Simulation summary

Hf4TiC2N3 in Immm, No. 71
functional: r2SCAN+SOC
density of states within about 0.2 eV of the Fermi level: 0.310 states/eV per atom

NiAgZn4, (100) film, about 13 Å thick ({001} on the underlying tetragonal axes), with Cu for the outermost Zn
functional: r²SCAN
density of states within about 0.2 eV of the Fermi level: 0.360 states/eV per atom

TiRu2Ni3Al4, (110)-oriented film, ~8 Å thick
functional: HSE
density of states within about 0.2 eV of the Fermi level: 0.315 states/eV per atom

Sc4FeTe in C2/c, No. 15, (001) slab, 7.6 Å thick film
functional: r2SCAN+rVV10
density of states within about 0.2 eV of the Fermi level: 0.979 states/eV per atom